compound & case & method & remark & segregation energy from its most stable site in bulk Ir (negative if bound) (most stable site) [eV] \\
\hline
F solute at the Ir Σ5(310)[001] STGB (fcc) & 1.07 at/nm² of solute & PBEsol & the same calculation in r2SCAN missed its lab check & -1.64 \\